wurtzite gallium nitride [P6_3mc, No. 186], gallium-site platinum, total magnetization (μB): 2 for q = +1, 3 for q = 0 / r²SCAN (remark: from an extrapolated curve; such barriers missed their lab check, and real ones can be far lower) / classical barrier for hole capture at charge state 0 (configuration-coordinate diagram) 0.02 eV
normal-density amorphous SiO2 generated by bond switching, one NH3 molecule, most stable site in a single supercell, center 2.31 Å from the nearest unperturbed host atom, shortest guest–host distance d(N–Si) = 2.05 Å / PBE0-D3(BJ) on r²SCAN+rVV10 geometries (remark: not checked against measurements; the glass is a bond-switching model) / incorporation energy E_inc (free-gas reference, negative means bound) -0.59 eV
gaseous Ag(hfac)(C2Me2), C2Me2: 2-butyne, hfac: hexafluoroacetylacetonato / PBE0-D3(BJ) / permanent dipole moment 7.12 D / HOMO level -7.07 eV / computed HOMO-LUMO energy gap 5.14 eV / zero-point vibrational correction 399.9 kJ/mol / standard molar entropy at 298 K 618 J/(mol K) / harmonic wavenumber of the strongest infrared band 1186 1/cm
TiN (100), bare, reaction [C5H9O2]* + MoCl5 → Cl* + [C5H9O2]MoCl4* at a full inhibitor layer of pivalic acid (bound by tBuCOOH → C5H9O2* + ½ H2; 3.9 per nm²), less one molecule per cell,, slab cell with a surface area of 1.78 nm² / r²SCAN+rVV10 (remark: not checked against measurements; from a constrained structure, not a true saddle; the adsorbed precursor is ionized, so this holds only at about one per cell) / energy barrier with respect to the adsorbed state 2.44 eV
amorphous Si3N4 with 4.3 NH2 and 4.3 NH per nm², dichlorobis(cyclopentadienyl)hafnium adsorbed on a full inhibitor layer of acetic acid (bound by AcOH + NH2* → C2H3O2* + NH3; 4.3 per nm²), less one molecule per cell,, 1.16 nm² cell / r²SCAN+rVV10 (remark: not checked against measurements; one patch of a glass that a learned potential made; the slab has a lower form) / adsorption energy for molecular (undissociated) adsorption, negative if favorable -1.05 eV
the reaction CH3CH2CH3* → CH3CH2CH2* + H* on Si-terminated TaSi2(10-12) / rev-vdW-DF2 / carbon-hydrogen distance in the activated complex (bond being broken) 1.70 angstrom / magnitude of the imaginary frequency at the transition state in the rigid-slab approximation 775 1/cm / transition-state net Bader charge of the adsorbate -0.52 e / ΔE_ZPE‡ for the forward reaction -0.15 eV
H2O on the clean W-terminated WC(0001) surface, 1.14 intact molecules per nm² / RPBE / shortest O(adsorbate)-W(surface) bond length 2.38 angstrom
Ru [Fm-3m], (100) surface, 17.0 Å slab, relaxed in the 1×1 cell, cut between atomic planes 1.89 Å apart, for the Ru atom 1.75 Å below the outermost atom / r²SCAN (remark: r2SCAN probably overstates the clean faces' magnetism) / out-of-plane displacement Δz from the bulk site (positive outward) 0.03 angstrom / magnitude of the lateral shift from the unrelaxed bulk position 0.00 angstrom / QTAIM atomic charge 0.05 e / minimum Ru-Ru distance 2.578 angstrom
gas-phase reaction Mo(O)HF2 → MoOF + HF / r²SCAN-D4//PBE0-D3(BJ) (remark: not checked against measurements) / reaction enthalpy ΔHr at T = 298 K 249.5 kJ/mol
gaseous ReO, name: rhenium monoxide / ωB97M-V//ωB97X-D3(BJ) (remark: a ground state's spin is unsure; lacks the spin-orbit correction) / Re(6s) character of the hole left by vertical ionisation 75 % / Re(5d) character of the hole left by vertical ionisation 22 % / √⟨r²⟩ of the orbital emptied upon vertical ionization 1.7 angstrom
copper [Fm-3m, No. 225], interstitial nitrogen atom paired with a substitutional phosphorus atom on the copper site, supercell of 108 sites, d_pair = 1.67 Å, no host neighbors in common, CN(N–Cu) = 4 / r²SCAN (remark: not checked against measurements) / pair binding energy (positive when binding is favorable) 0.471 eV
gaseous Rh(hfac)(CO), name: carbonyl(hexafluoroacetylacetonato)rhodium / ωB97X-D3(BJ) / zero-point vibrational energy (ZPVE) 2.094 eV
CaPdPb [Pnma, No. 62], after r2SCAN structural relaxation, unit cell with b < a < c / r²SCAN / vF (Fermi-surface average) 5.82 ×10⁵ m/s
the aqueous cleavage of the B-N bond of B(OH)2-NHBH2 (a cluster model of boron nitride) by HF, 3 further explicit waters, etchant at 1 mol/L, associative path / ωB97M-V/SMD//B3LYP-D4 (remark: this method missed its lab check) / Δ‡G at 25 °C (greatest increase from the reactants or any preceding local minimum) 68.9 kJ/mol / decadic logarithm of the Eyring–Polanyi rate per bond in s⁻¹ at 25 °C with etchant at 1 mol dm⁻³ 0.7 / log10 of the dilute-limit bimolecular TST rate constant per bond in M⁻¹ s⁻¹ at 25 °C 0.7
Ga impurity at the Σ7 (321)[-111] symmetric tilt grain boundary of face-centered cubic Al, solute coverage of one atom per 1.19 nm² / GGA-PBEsol (remark: the same calculation in r2SCAN missed its lab check) / minimum segregation energy over all sites, relative to a substitutional site in bulk Al (negative if bound) -0.21 eV
W_Ru in RuSi(110) (CsCl type, Ru/Si termination, depth 4.2 Å) / RPBE on rescaled rev-vdW-DF2 geometries (remark: the same calculation in rev-vdW-DF2 missed its lab check on pure metals) / substitution energy E_sub (W on the Ru site, elemental solid reference states) 1.79 eV
third transition state in the aqueous cleavage of the Si-O bond of Si(OSi(OH)3)F2-OSi(OH)3 (a cluster model of SiO2) by HF, 3 further explicit waters, etchant at 1 mol/L, associative path; at this point: Si-O breaks / ωB97M-V/SMD//B3LYP-D4 / WBI(Si–O_leaving) 0.23 / partial charge on the central Si from IAO population analysis 2.08 e / IAO charge on the leaving O -0.88 e
interstitial C at the asymmetric 35.4° grain boundary (1 -4 1)/(-11 -4 5) (Σ27) in bcc Mo, site ranked 14 of 67 from the most stable by a learned potential, 0.79 solute atoms per nm² / LAK + Landauer transport (remark: the same calculation in r2SCAN missed its lab check on pure metals' clean boundaries) / ΔRA relative to the clean boundary 0.017 fΩ m² / specific resistance (resistance × area) 1.01 fΩ m² / R̄ (incident from (1 -4 1) grain) 54.8 % / R̄ (incident from (-11 -4 5) grain) 53.9 % / areal Landauer conductance 0.5365 ×10¹⁵ S/m²
polar o-phase (Pca21) Hf0.5Zr0.5O2 (101) film with 8 layers of metal ions and vacuum on both sides, polar axis [001], Hf planes alternating with Zr planes, adsorbed F⁻ (positive face) and F on O sites (negative face), each at a coverage of 1 per 37 Å² / HSE06 on r²SCAN+rVV10 geometries (remark: not checked against measurements; the k-mesh can miss a band edge) / IE (positive polar face) 7.63 eV / ionisation energy I of the surface with negative bound charge 8.11 eV / χ (P⁺ surface) 2.44 eV / electron affinity (EA) on the face with negative polarisation charge 2.92 eV / computed band-gap energy (counting any surface states) 5.2 eV
α-alumina, gold interstitial, total magnetization (μB): 1 for q = 0, 0 for q = -1 / r²SCAN + one-dimensional multiphonon theory with HSE06 coupling (remark: one charge is never the lowest (negative U); depends on where the coupling is taken; such values missed their lab check badly, and real capture can be far faster) / direct non-radiative multiphonon capture cross-section for electrons at 300 K, defect initially in charge state 0 8.3e-17 cm²
amorphous indium zinc oxide with an atomic In:Zn ratio of 2:1, In atom (neighbours O at 2.14, 2.14, 2.19, 2.19, 2.20 and 2.31 Å; nearest metal Zn at 3.03 Å; 4.34 Å from the defect) at an O vacancy (charge +1; the missing O was bonded to 3 In; nearest metals In at 1.8 Å, In at 2.3 Å, In at 3.4 Å, In at 3.6 Å and In at 3.7 Å) / r²SCAN (remark: a learned potential made the glass; it may ionize in a larger cell; this form is never the stable one in HSE06) / s-orbital spin population in the atom's PAW sphere 0.003 electrons / np↑ − np↓ within the atomic PAW sphere 0.002 electrons / on-site d spin population (PAW sphere) 0.001 electrons
the gas-phase reaction AlMe2(nPr) → AlHMe2 + propene / transition-state theory on PBE0-D3(BJ) (remark: not checked against measurements; the saddle lies below the separated products) / log10 of the high-pressure-limit rate constant in s⁻¹ at 200 °C -0.1 / log10 of the high-pressure-limit rate constant in s⁻¹ at 300 °C 2.1 / log10 of the high-pressure-limit rate constant in s⁻¹ at 400 °C 3.7
Y-doped polar orthorhombic ZrO2 (Pca2₁) with Y on 12.5% of cation sites, compensating vacancies on 3.12% of O sites, and the dopants filling adjacent cation planes normal to b in turn, stress-free Zr28Y4O62 supercell, lowest-barrier unconstrained polarization reversal pathway found in 32 f.u. / HSE06 on r²SCAN+rVV10 geometries (remark: the polar phase is strongly distorted) / computed band-gap energy (at the transition state) 5.5 eV
vapor-phase elimination of atomic Br from CoBr(CO)3 to give Co(CO)3 / PBE0-D3(BJ)//ωB97X-D3(BJ) (remark: not checked against measurements; a ground state's spin is unsure) / bond dissociation energy at 0 K 2.97 eV